First-principles data

Q: What does a learned potential, on a structure that the potential relaxed and DFT didn't give for MgPdSb (P63mc)?
A: The mean atomic volume of the structure optimised with a machine-learned potential and not with DFT is 20.14 A^3/atom, the formation energy from a machine-learning potential on its own relaxed structure without DFT relaxation is -0.581 eV atom⁻¹ and the ML-potential decomposition energy (negative if stable, structure relaxed by the potential and not by DFT) is 104 meV per atom.

Task: estimate the r²SCAN, of the electrons alone, at long wavelengths result for Li2InSbS4 (P2/c).
Answer: refraction index 3.346 and birefringence 0.603

Q: What does LDA give for ScIn (P4/mmm)?
A: The calculated bandgap energy is 0.00 eV.

Task: estimate the r²SCAN, for the best-conducting or the mean polarisation result for Ti2Ag2Al (I4/mmm) (remark: above a zero of ε1 at 0.79 eV that is too damped to count).
Answer: energy of the first plasmon for the polarisation of highest conductivity or averaged over polarisations 11.99 eV